PBE gives a neutral silicon vacancy (site 9 of 11) in trigonal GeSi₁₁ [P3m1] (supercell of 36 atoms) (remark: doubtful) a net spin moment of the cell of 0.123 μB and a largest spin moment on one atom of 0.011 μB.

PW91 predicts that an antimony-for-zinc substitution (next to 3 S and 1 Se) in rhombohedral Zn₂SSe [R3m] (on 1 of 14 sublattice sites) has a net spin moment of the cell of 1 μB and a largest spin moment on one atom of 0.255 μB.

PBE gives a cadmium-for-aluminum substitution (site 1 of 3) in orthorhombic CoNi₃Al₄ [Fmmm] (6.25% Cd doping) (remark: doubtful) a net spin moment of the cell of 3.171 μB.

PBE gives a phosphorus-for-selenium substitution (next to 3 Sb) in a sheet of InSbSe₃ (4.76% P doping) (remark: doubtful) a net spin moment of the cell of 0.081 μB and a largest spin moment on one atom of 0.007 μB.

vdW-DF2 gives a neutral native nitrogen interstitial in monoclinic SnGe₃Si₂N₈ [Pm] (supercell of 28 atoms) a net spin moment of the cell of 1 μB and a largest spin moment on one atom of 0.521 μB.

LDA+U predicts that a lead-for-bismuth substitution (site 2 of 2) in rhombohedral Bi₂FeAlO₆ [R3] (on 1 of 8 sublattice sites) (remark: not the ground state) has a net spin moment of the cell of 19.09 μB and a largest spin moment on one atom of 4.098 μB.

TPSS predicts that a neutral zinc vacancy in rhombohedral zinc metastannate [R32] (supercell of 40 atoms) has a net spin moment of the cell of 2 μB and a largest spin moment on one atom of 0.227 μB.

PBE gives an antimony-for-germanium substitution (site 1 of 2) in tetragonal HfZrGe₂O₈ [I-4] (on 1 of 4 sublattice sites) a net spin moment of the cell of 0.975 μB and a largest spin moment on one atom of 0.241 μB.

PBEsol+D3 predicts that the neutral lithium interstitial in zinc-blende beryllium selenide (supercell of 32 atoms) (remark: doubtful: the moment doesn't fit the electron count, so bands are partly filled on this k-mesh) has a net spin moment of the cell of 0.574 μB and a largest spin moment on one atom of 0.005 μB.

PBE+D3(BJ) gives a silver-for-zinc substitution in tetragonal BeZnO₂ [I-42d] (on 1 of 10 sublattice sites) a net spin moment of the cell of 0.999 μB and a largest spin moment on one atom of 0.322 μB.

PBE gives a neutral copper vacancy in 2H delafossite cuprous aluminate (supercell of 32 atoms) (remark: doubtful) a net spin moment of the cell of 0.000 μB and a largest spin moment on one atom of 0.000 μB.

r²SCAN gives a sulfur-for-bromine substitution in NaCl-type rubidium bromide (12.5% S doping) a net spin moment of the cell of 1 μB and a largest spin moment on one atom of 0.524 μB.

PBE gives a fluorine-for-oxygen substitution (next to 1 Ga) in monoclinic Sc₂InGaO₆ [Cm] (on 1 of 18 sublattice sites) a net spin moment of the cell of 0.944 μB and a largest spin moment on one atom of 0.153 μB.

SCAN gives I substituting for S (site 1 of 2) in Cd3SSeTe [P3m1] (25% I) (remark: doubtful) a net spin moment of the cell of 0.200 μB and a largest spin moment on one atom of 0.059 μB.

PBE gives a neutral zirconium antisite on the strontium site in tetragonal Sr₂ZrSnO₆ [I4/m] (supercell of 30 atoms) (remark: doubtful: the moment doesn't fit the electron count, so bands are partly filled on this k-mesh) a net spin moment of the cell of 1.212 μB and a largest spin moment on one atom of 0.594 μB.

r²SCAN gives an iron-for-manganese substitution (site 1 of 2) in monoclinic SrMn₂O₄ [C2/c] (on 1 of 8 sublattice sites) a net spin moment of the cell of 1 μB and a largest spin moment on one atom of 3.136 μB.

mBJ gives a nitrogen-for-oxygen substitution in rhombohedral boron suboxide [R-3m] (25% N doping) a net spin moment of the cell of 1 μB and a largest spin moment on one atom of 0.447 μB.

PW91 gives a bismuth-for-cadmium substitution in rhombohedral Li₂CdZnP₂ [R3m] (25% Bi doping) (remark: doubtful) a net spin moment of the cell of 0.096 μB and a largest spin moment on one atom of 0.034 μB.

PBE gives a neutral germanium vacancy (4-fold site) in rhombohedral Ge₃Si₃N₈ [R-3m] (supercell of 28 atoms) a net spin moment of the cell of 0.000 μB.

PBE+D3 gives a neutral carbon vacancy (next to 4 C) in rhombohedral SiC₃ [R3m] (-0.75% equibiaxial strain in (0001) ∥ cubic {111}, supercell size: 28 atoms) a net spin moment of the cell of 2 μB and a largest spin moment on one atom of 0.497 μB.

TPSS gives a niobium-for-tin substitution (site 3 of 4) in triclinic Sn₂S₃Se [P1] (on 1 of 8 sublattice sites) (remark: doubtful: the moment doesn't fit the electron count, so bands are partly filled on this k-mesh) a net spin moment of the cell of 0.556 μB and a largest spin moment on one atom of 0.278 μB.

r2SCAN+rVV10 gives a neutral native bromine interstitial in wurtzite lithium bromide (supercell of 36 atoms) a net spin moment of the cell of 1 μB and a largest spin moment on one atom of 0.348 μB.

HSE06 predicts that a neutral zinc vacancy (site 1 of 2) in trigonal CdZnO₂ [P3m1] (supercell of 32 atoms) has a net spin moment of the cell of 2 μB and a largest spin moment on one atom of 0.433 μB.

PBE predicts that a neutral cadmium vacancy in tetragonal Cd₂SSe [P-4m2] (supercell of 32 atoms) (remark: doubtful: the moment doesn't fit the electron count, so bands are partly filled on this k-mesh) has a net spin moment of the cell of 0.889 μB and a largest spin moment on one atom of 0.144 μB.

r²SCAN predicts that a neutral oxygen vacancy (next to 1 Se and 2 V) in monoclinic VSeO₄ [P2₁/c] (supercell of 48 atoms) has a net spin moment of the cell of 8 μB and a largest spin moment on one atom of 0.717 μB.

PBEsol gives S substituting for N (4-fold site) in AlBN2 [Pm] (1 in 16) (remark: doubtful) a net spin moment of the cell of 0.347 μB and a largest spin moment on one atom of 0.010 μB.

r2SCAN+rVV10 predicts that a neutral titanium vacancy (site 3 of 3) in tetragonal Ba₂SrTi₃O₉ [P4mm] (supercell of 30 atoms) has a net spin moment of the cell of 3.948 μB and a largest spin moment on one atom of 0.489 μB.

PBEsol+D3(BJ) gives a bismuth-for-tellurium substitution in trigonal In₄TeSe₂S [P3m1] (on 1 of 4 sublattice sites) (remark: doubtful: the moment doesn't fit the electron count, so bands are partly filled on this k-mesh) a net spin moment of the cell of 0.672 μB and a largest spin moment on one atom of 0.292 μB.

PBEsol gives a molybdenum-for-tantalum substitution in tetragonal BTaO₄ [I4₁/amd] (on 1 of 6 sublattice sites) a net spin moment of the cell of 0.999 μB.

PBE gives a zinc-for-gallium substitution in rhombohedral InGaS₃ [R32] (on 1 of 6 sublattice sites) (remark: doubtful: the moment doesn't fit the electron count, so bands are partly filled on this k-mesh) a net spin moment of the cell of 0.761 μB and a largest spin moment on one atom of 0.090 μB.

HSE06 predicts that Ga substituting for Hf in Ba3ZrHf2O9 [P4/mmm] (1 in 4) (remark: doubtful) has a net spin moment of the cell of 1 μB.

PBE predicts that a silver-for-zinc substitution in rhombohedral zinc germanium nitride [R3m] (on 1 of 7 sublattice sites) has a net spin moment of the cell of 0.945 μB and a largest spin moment on one atom of 0.162 μB.